Cu2GeS2Se in Imm2, No. 44, -1% equibiaxial strain in (001) | PBEsol | lowest optical-branch frequency at the BZ center (negative for an imaginary mode) 67.72 cm⁻¹
Zn3HgCd2Te6 in P3m1, No. 156 | PBEsol | lowest optical-branch frequency at the BZ center (negative for an imaginary mode) 18.25 cm⁻¹ | κl,avg (300 K) 2.356 W m-1 K-1 | lattice thermal conductivity κ⊥ (normal to c) at 300 K 2.764 W m-1 K-1 | mean phonon thermal conductivity κph at 300 K, excluding phonon-isotope scattering 2.388 W m-1 K-1
Y2LuLaO6 in Pm, No. 6, +1% uniaxial strain parallel to [100] | PBEsol | lowest optical-branch frequency at the BZ center (negative for an imaginary mode) 80.43 cm⁻¹ | relative permittivity εr (electronic contribution, averaged over directions) 4.640 | n∞ (orientational average) 2.154
GaMg3La4 in R-3m, No. 166 | HSE06 | lowest optical-branch frequency at the BZ center (negative for an imaginary mode) 63.53 cm⁻¹
LiSb3O4Cl2 in Amm2, No. 38, +1% equibiaxial strain in (100) | PBEsol | lowest optical-branch frequency at the BZ center (negative for an imaginary mode) 79.22 cm⁻¹
B3AlP3As in Amm2, at 1.5 GPa | r2SCAN | lowest optical-branch frequency at the BZ center (negative for an imaginary mode) 80.32 cm⁻¹
InCd2KSe4 in I-42m, No. 121, (001)-plane biaxial strain: +3%, cell clamped out of plane | MACE-MPA-0 (machine-learned potential) | lowest optical-branch frequency at the BZ center (negative for an imaginary mode) 42.03 cm⁻¹
CuZr2As4 in P-4m2, No. 115 | PBEsol | lowest optical-branch frequency at the BZ center (negative for an imaginary mode) 83.93 cm⁻¹ | 300 K lattice-scattering resistivity in the basal plane 12.62 micro-ohm cm | c-axis electron-phonon resistivity at 300 K 61.59 micro-ohm cm | dimensionless electron–phonon coupling λel-ph 0.284 | electronic mean free path ℓ at 300 K 12.17 nm